Calculated properties

[optB88-vdW//r2SCAN+rVV10] pristine TiN(100), reaction LaCp3 → C15H14La* + H* (by C-H scission, on the surface's metal atoms; LaCp3 = tris(cyclopentadienyl)lanthanum) at a full inhibitor layer of butanethiol (bound by BuSH → C4H9S* + ½ H2; 5.6 per nm²), less one molecule per cell,, in-plane cell area 1.78 nm² (remark: not checked against measurements; from a constrained structure, not a true saddle; the inhibitors move aside, over an unknown barrier; the reference layer relaxed to a lower form): energy of the transition state with respect to the separated reactants = 2.47 eV, surface reaction barrier starting from the adsorbed state = 3.51 eV, increase in TS energy caused by the inhibitor, relative to the uninhibited surface, each at its best site = 2.56 eV
[optB88-vdW//r2SCAN+rVV10] bare W(110) surface, reaction [C5H4N]* + Mo(cht)(CO)3 → [C5H4N]Mo(cht)(CO)2* + CO (Mo(cht)(CO)3 = tricarbonyl(cycloheptatriene)molybdenum) at a full inhibitor layer of pyridine (bound by pyridine → C5H4N* + ½ H2; 4.7 per nm²), in-plane cell area 1.48 nm² (remark: not checked against measurements; a higher saddle may lie on the way; a spectator ligand has slipped on or left its metal; an unconfirmed saddle): energy of the transition state with respect to the separated reactants = 2.30 eV, surface reaction barrier starting from the adsorbed state = 3.06 eV
[optB88-vdW//r2SCAN+rVV10] a-HfO2 with an OH site density of 6.7 sites/nm², reaction O-H* + InMe3 → O-InMe2* + CH4 (InMe3 = trimethylindium) at a full inhibitor layer of (dimethylamino)trimethylsilane (bound by SiMe3(NMe2) + H* → SiC3H9* + C2H7N; 2.5 per nm²), less one molecule per cell,, in-plane cell area 1.19 nm² (remark: not checked against measurements; one patch of a glass that a learned potential made): energy of the transition state with respect to the separated reactants = -0.39 eV, surface reaction barrier starting from the adsorbed state = 0.83 eV, increase in TS energy caused by the inhibitor, relative to the uninhibited surface, each at its best site = 0.35 eV, ΔE_r for forming the adsorbed products from the non-interacting reactants = -1.20 eV, reaction energy from the separated reactants to the separated products = -2.02 eV
[rev-vdW-DF2//r2SCAN+rVV10] amorphous SiO2 with 4.1 OH per nm², reaction [C8H17O3P]H* + MoCl5 → [C8H17O3P]MoCl4* + HCl at a full inhibitor layer of octylphosphonic acid (bound by OctPO3H2 + OH* → PC8H18O3* + H2O; 4.1 per nm²), less one molecule per cell,, 1.45 nm² cell (remark: not checked against measurements; from a constrained structure, not a true saddle; one patch of a glass that a learned potential made; the products lie above the transition state; the reference layer relaxed to a lower form; the slab has a lower form): energy of the transition state with respect to the separated reactants = 0.65 eV